First-principles data

A neutral H vacancy defect in kapellasite (H<sub>6</sub>Cu<sub>3</sub>ZnO<sub>6</sub>Cl<sub>2</sub>) (36-atom cell) was studied in B3LYP, where its theoretical energy gap between occupied and unoccupied states equals 1.506 eV, its total spin magnetic moment of the cell equals 5 Bohr magnetons and its largest local spin magnetic moment μ<sub>spin</sub> equals 0.744 Bohr magnetons.
A Co-on-Ge substitution in yttrium oxyorthogermanate (Y<sub>2</sub>GeO<sub>5</sub>) in #15 (1 in 4) was studied in HSE06, where its theoretical energy gap between occupied and unoccupied states equals 3.061 eV, its total spin magnetic moment of the cell equals 5 Bohr magnetons and its largest local spin magnetic moment μ<sub>spin</sub> equals 3.203 Bohr magnetons.
A N-on-O substitution (5-fold site) in strontium titanate (SrTiO<sub>3</sub>) in #74 (4.17% N) was studied in GW (G0W0 from HSE06), where its theoretical energy gap between occupied and unoccupied states equals 1.743 eV.
Within PBEsol, a Li-on-Si substitution in ZrPdSi in #62 (1 in 8) is found to have a theoretical energy gap between occupied and unoccupied states of 0.000 eV.
Ba<sub>3</sub>SnO in #74 was studied in SOGGA, where its theoretical energy gap between occupied and unoccupied states equals 0.000 eV.
Within LDA, a Se-on-Sb substitution (site 1 of 2) in ordered InAs<sub>0.5</sub>Sb<sub>0.5</sub> in #1 (1 in 8) is found to have a theoretical energy gap between occupied and unoccupied states of 0.000 eV.
Within LDA, Mn substituting for Cu in CuAsSe2 in Pnma (25% Mn) (remark: doubtful: the moment doesn't fit the electron count, so bands are partly filled on this k-mesh) is found to have a theoretical energy gap between occupied and unoccupied states of 0.000 eV.
Bi substituting for Cd in Mg2CdZnS4 in I-42m (1 in 4) was studied in HSE06, where its theoretical energy gap between occupied and unoccupied states equals 0.000 eV.